Computed values

Formula; Method; Remark; Valence offset (film less substrate) [eV]; Conduction offset (film less substrate) [eV]
AgCl(100) (Fm-3m) on top of CaZrO₃(010) (Pnma); r²SCAN+rVV10 with HSE06 band edges; -; 1.23; -2.05
PbS(100) (Fm-3m) on top of SiC(110) (F-43m); r²SCAN+rVV10 with HSE06 band edges; -; 1.01; -0.774
MgV₂O₆(10-1) (C2/m) on top of ZnV₂O₆(10-1) (C2/m); r²SCAN+rVV10 with HSE06 band edges; -; -0.536; -0.138
PbS(100) (Fm-3m) on top of ZnTe(110) (F-43m), lattice match 2; r²SCAN+rVV10 with HSE06 band edges; -; -0.103; -1.69
BaSrTi₂O₆(100) (I4mm) [perovskite (110)] on top of Li₂S(110) (Fm-3m); r²SCAN+rVV10 with HSE06 band edges; -; -1.91; -2.93
NaF(100) (Fm-3m) on top of PtS(001) (P4₂/mmc), lattice match 2; r²SCAN+rVV10 with HSE06 band edges; -; -1.99; 5.28
NaTmS₂(0001) (R-3m) on top of SiC₂N₄(110) (Pn-3m); r²SCAN+rVV10 with HSE06 band edges; 4f levels left out; 2.16; -0.236
F-43m ZnS(110) on R-3 Y6WO12(01-12); r²SCAN+rVV10 with HSE06 band edges; -; 1.68; 0.665
AlN(10-10) (P6₃mc) on top of YVO₄(110) (I4₁/amd); r²SCAN+rVV10 with HSE06 band edges; -; 2.23; 3.42
KCl(100) (Fm-3m) on top of CuAlTe₂(110) (I-42d); r²SCAN+rVV10 with HSE06 band edges; -; -3.55; 0.932
RbF(100) (Fm-3m) on top of Ba₃V₂O₈(01-12) (R-3m); r²SCAN+rVV10 with HSE06 band edges; -; -1.25; 1.15
LiF(100) (Fm-3m) on top of CaF₂(110) (Fm-3m), lattice match 2; r²SCAN+rVV10 with HSE06 band edges; -; -0.0547; 2.30